First-principles data

Within r2SCAN, a Ga atom (bonded to 4 O; 2.87 Å from the defect) at interstitial H (charge +1; as a hydroxyl; nearest metals Ga at 2.6 Å, In at 2.8 Å, Ga at 2.9 Å, Zn at 3.0 Å and Zn at 3.4 Å) in reduced-density amorphous InGaZnO4 (ρ = 4.75 g cm⁻³) (remark: such values missed their lab check; a learned potential made the glass) is found to have a C_Q (e²qQ/h) of ⁷¹Ga of 20.0 MHz and an asymmetry ηQ of the quadrupole coupling tensor of 0.73.